## Y3ScO6 (yttrium scandium oxide) in R-3, germanium substituting for scandium (site 1 of 2), substituted fraction x = 1/4
r²SCAN+rVV10 results
net spin magnetic moment per cell: 1 μB
max. atomic spin moment ms: 0.278 μB

## Sn5S6Se4 in P3m1, neutral S vacancy (site 2 of 6), 45-atom cell, from the pure elements
HSE06+D3(BJ) results
remark: doubtful: it includes the strain energy of another functional's geometry
formation energy: 1.8 eV

## SbScSe2Te in Cm, nanosheet, 1-layer slab
LDA results
conduction-band effective mass: 0.34 m0

## S4Te2VZr2 in Cm
r2SCAN results
DOS near EF (about ±0.2 eV): 0.394 states/eV per atom
spin polarization near the Fermi level: 67.25 %
max. atomic spin moment ms: 1.482 μB

## Ti2IrGe2 (titanium iridium germanide) in C2/m
PBEsol results
DOS near EF (about ±0.4 eV): 0.657 states/eV per atom

## KCaBrI2 in P21/m, (010) surface, 6.9 Å film
r2SCAN results
ionization energy: 6.3 eV

## WCo in P63/mmc, Ir substituting for Co, 1 in 18
rev-vdW-DF2 results
remark: doubtful: it includes the strain energy of another functional's geometry
energy of substitution: 0.0 eV

## Zn5S3Se2 in Imm2, (100) surface, 7.7 Å film
HSE06 results
ionization energy: 6.6 eV

## (101)-oriented intermetallic RhPt5Pd4 surface in P4/mmm, film 10.9 angstroms in thickness
HSE06 results
DOS near EF (about ±0.2 eV): 0.979 states/eV per atom

## intermetallic FeIrPt6 in C2/m, manganese substituting for iron, substituted fraction x = 1/4
r2SCAN results
DOS near EF (about ±0.4 eV): 0.802 states/eV per atom
spin polarization near the Fermi level: 9.98 %
net spin magnetic moment per cell: 19.41 μB
max. atomic spin moment ms: 4.038 μB

## PuOsB4 (plutonium osmium boride) in Cmmm
HISS results
remark: not the ground state
magnetization M: 0.8 μB per atom

## (100)-oriented intermetallic AgIn surface in P2_1/m, film 6.5 angstroms in thickness
HISS results
remark: doubtful: it includes the strain energy of another functional's geometry
γ_surf: 0.6 J/m2